Calculated properties

formula  symmetry  system  method  result
rhombohedral TiAlO3  R-3  +0.5% biaxial strain in the (0001) plane  MACE-MPA-0 (machine-learned potential)  volume 9.7 Å³ per atom
tetragonal LaSc5Al4  P4/mmm  -  DFT (PBEsol)  calculated Eg 0.00 eV